{"compound": "SiI2", "space_group": "R-3m", "method": "r2SCAN+D4", "bulk modulus [GPa]": 16}
{"compound": "CaSc4B4ON2", "space_group": "P3m1", "method": "r²SCAN", "energy of formation [eV per atom]": -1.65}
{"compound": "Sr₃ON₄", "space_group": "#139", "method": "r2SCAN+rVV10", "calculated least direct gap [eV]": 0.92}
{"compound": "L12 MgAl₃", "method": "r2SCAN, from the Fermi surface", "mean plasma frequency [eV]": 9.84}
{"compound": "Li2Ti3Pt2AuIn3", "space_group": "I-4m2", "system": "(112) surface", "method": "r²SCAN", "remark": "may be polar", "surface energy [J/m²]": 1.62}
{"compound": "GeS", "space_group": "#186", "method": "HSE06+D3", "net moment [μB per atom]": 0.00}
{"compound": "Ca₂LuO₂N", "space_group": "#139", "method": "r²SCAN", "bulk modulus [GPa]": 137}
{"compound": "Ga5N4", "space_group": "P3m1", "method": "r²SCAN", "bulk modulus [GPa]": 162}